Computed values

Q: What does PBE give for a neutral Ta vacancy defect in orthorhombic TiTaSi4 [#38] (30-atom cell)?
A: The D(E) averaged from about 0.4 eV below to about 0.4 eV above EF is 0.302 states/eV per atom.

Q: What does PBE give for rhombohedral RuCuAl4 [#166]?
A: The D(E) averaged from about 0.4 eV below to about 0.4 eV above EF is 0.405 states/eV per atom.